Computed values

t-HfO2, (100)-oriented surface, slab thickness = 3.6 Å by PW91 => ionization potential (IP) 6.17 eV
cubic CaF2, (111)-oriented surface, slab thickness = 12.6 Å by r²SCAN+D4 => ionization potential (IP) 8.51 eV; vs experiment: CaF2 (Fm-3m): ionisation energy = 11.96 eV (printed as work function, counted from valence band top)
rhombohedral In2CS in R3m, #160, (11-20)-oriented surface, slab thickness = 7.7 Å by GGA-PBE => ionization potential (IP) 4.92 eV
Janus PtSSe in P3m1, sheet, 2 layers by PBE+D3(BJ) (remark: doubtful) => ionization potential (IP) 4.62 eV
tetragonal Na2CdSnTe4 in I-42m, #121, (100)-oriented surface, slab thickness = 12.3 Å by GGA-PBEsol => ionization potential (IP) 5.52 eV
ferroelectric LiNbO3, (11-20)-oriented surface, slab thickness = 7.8 Å by GGA-PBE => ionization potential (IP) 7.17 eV
tetragonal MgZn4O5 in I-4, #82, (100)-oriented surface, slab thickness = 14.4 Å by GGA-PBE => ionization potential (IP) 5.77 eV
cubic RbBr in Pm-3m, #221, (110)-oriented surface, slab thickness = 22.4 Å by RPBE => ionization potential (IP) 5.11 eV
rhombohedral YAgF4 in R-3m, #166, (11-20)-oriented surface, slab thickness = 4.0 Å by GGA-PBE => ionization potential (IP) 6.68 eV
monoclinic GeP in C2/m, #12, freestanding sheet, 2-layer slab by PBE+D3 => ionization potential (IP) 5.13 eV
orthorhombic CdHg4Se4Te in Imm2, #44, (010)-oriented surface, slab thickness = 6.7 Å by PBE+D3(BJ) => ionization potential (IP) 5.16 eV
Li2TaNbO6 in R-3, (11-20) surface, 10.3 Å film by GGA-PBEsol => ionization potential (IP) 7.03 eV
rhombohedral Bi2Te3 in R-3m, #166, freestanding sheet, 3-layer slab by r²SCAN+D4 => ionization potential (IP) 5.01 eV; vs experiment: Bi2Te3 (R-3m): ionisation energy = 5.3 eV (photoemission threshold)
orthorhombic InGaS2 in Pmn21, #31, (100)-oriented surface, slab thickness = 3.8 Å by r²SCAN => ionization potential (IP) 6.17 eV
tetragonal AgGaS2, (110)-oriented surface, slab thickness = 4.1 Å by GGA-PBEsol => ionization potential (IP) 6.36 eV
tetragonal Al5P2As3 in I-4m2, #119, (100)-oriented surface, slab thickness = 7.9 Å by r²SCAN+D4 => ionization potential (IP) 5.72 eV
monoclinic SiP in C2/m, #12, freestanding sheet, 1 monolayer by HSE06@PBE => ionization potential (IP) 6.18 eV
hexagonal BN in P-6m2, #187, freestanding sheet, 4-layer slab by GGA-PBEsol (remark: doubtful) => ionization potential (IP) 5.94 eV
Al2TeSe, freestanding sheet by PBE+D3(BJ) (remark: doubtful) => ionization potential (IP) 5.40 eV
As4SO2Se3, freestanding sheet by DFT-LDA (remark: doubtful) => ionization potential (IP) 5.43 eV
zinc-blende MgSe in F-43m, (110) surface, 12.6 Å film by RPBE => ionization potential (IP) 6.12 eV
GaS, sheet by r²SCAN => ionization potential (IP) 6.46 eV
BiSbSeTe2 in P2/m, sheet, 2 layers by r²SCAN+D3(BJ) => ionization potential (IP) 5.11 eV
rhombohedral Pb2SeTe in R-3m, #166, (11-20)-oriented surface, slab thickness = 6.6 Å by BLYP => ionization potential (IP) 4.06 eV
trigonal ZnI2O6 in P3, #143, freestanding sheet, 1 monolayer by PBE+D3 (remark: doubtful) => ionization potential (IP) 5.21 eV
cubic CsO4Cl in F-43m, (110) surface, 5.7 Å film by PBE+D3(BJ) (remark: doubtful: the cells may differ in a second way, such as a distortion that only some of them made, so their differences needn't come from the stated change) => ionization potential (IP) 6.84 eV
scheelite CaWO4, (001)-oriented surface, slab thickness = 11.5 Å by HSE06@PBE => ionization potential (IP) 8.84 eV
monoclinic In3GaN4 in Cm, #8, (010)-oriented surface, slab thickness = 3.5 Å by GGA-PBE => ionization potential (IP) 5.38 eV
rhombohedral InAlSb2 in R3m, #160, (11-20)-oriented surface, slab thickness = 4.5 Å by GGA-PBEsol => ionization potential (IP) 4.99 eV
cubic AlN in Fm-3m, #225, (001)-oriented surface, slab thickness = 14.2 Å by HSE06@PBE => ionization potential (IP) 5.57 eV; vs experiment: AlN (P63mc): ionisation energy = 9.5 eV (air-exposed epitaxial film, unchanged after sputter and anneal, synchrotron ARUPS)
Hf2Zr3S10, freestanding sheet by r²SCAN => ionization potential (IP) 6.78 eV
InS, freestanding sheet by LAK => ionization potential (IP) 6.71 eV